Compound  Space group  Case  Theory  Remark  Result
monoclinic Ni2Pt3Co  C2/m, no. 12  (100) face, t_film = 6.5 Å  EAM (force field)  -  surface energy σ 2.4 J/m²
Bi7La3  -  (010)-cut slab, ca. 13 Å thick, outermost bismuth exchanged for antimony  r2SCAN  -  D(E) averaged from about 0.2 eV below to about 0.2 eV above EF 0.499 states/eV per atom
tetragonal CoIrMo2  P4/mmm, no. 123  (110) face, t_film = 5.7 Å  PBEsol  -  work function φ 4.6 eV
Hf2PtS6  P-3m1  neutral Hf-on-Pt antisite, 36-atom cell  OFR2  -  theoretical maximum gap around the Fermi energy 0.896 eV; theoretical energy gap between occupied and unoccupied states 0.896 eV
hexagonal PdBaO3  P6_3mc, no. 186  (11-20) face, t_film = 11.3 Å  r2SCAN  -  EA 3.6 eV
VIrCoAl  F-43m  -  HSE06  -  net magnetic moment μ 0.5 μB per atom
Y5In3  C2/c  Hf substituting for Y (6-fold site), 1 in 20  r2SCAN  doubtful: the average over energy may be far from the value at the Fermi level itself, and can even change the other way  D(E) averaged from about 0.4 eV below to about 0.4 eV above EF 0.811 states/eV per atom
CoNi2  P-3m1  (0001) surface, 6.0 Å film  r2SCAN-L  -  D(E) averaged from about 0.2 eV below to about 0.2 eV above EF 1.079 states/eV per atom; spin polarisation in the vicinity of the Fermi level -72.58 %; largest on-site spin moment 1.796 μ_B
monoclinic FeRbS2  C2/m, no. 12  bromine dopant on a sulfur site (2-fold site), 1-in-20 replacement  N12-SX  doubtful  theoretical maximum gap around the Fermi energy 1.718 eV; theoretical energy gap between occupied and unoccupied states 1.718 eV
SrHf7C8  Fmmm  close pair  PET-OMat-S (machine-learned potential)  -  pair interaction energy E_int (negative values indicate attraction) -0.490 eV
Sr4IrPd  C2/c  (001) surface, 9.6 Å film  r2SCAN+SOC  -  theoretical electronic band gap 0.0 eV
Sc2Hf2Zr  R-3m  neutral Zr-on-Sc antisite, 35-atom cell, from the pure elements  PET-MAD-S 1.6 (machine-learned potential)  -  E_f -0.1 eV
orthorhombic Ni2MgH3  Cmce, no. 64  -  r2SCAN+rVV10  -  D(E) averaged from about 0.4 eV below to about 0.4 eV above EF 0.260 states/eV per atom
monoclinic SnMn4O8  C2/m, no. 12  neutral oxygen vacancy (site 1 of 3), supercell of 26 atoms  LDA  not the ground state  total magnetic moment per cell 32 μ_B; largest on-site spin moment 3.981 μ_B
tetragonal Cd2RbCsSb2  P4mm, no. 99  sodium dopant on a cadmium site, 1-in-8 replacement  r2SCAN  -  substitutional energy -0.2 eV
rhombohedral cesium hexafluoroiodate(V)  R-3, no. 148  -  HLE16  -  mean high-frequency relative permittivity 2.096; orientationally averaged refractive index in the long-wavelength limit 1.448; refractive index difference ne − no 0.020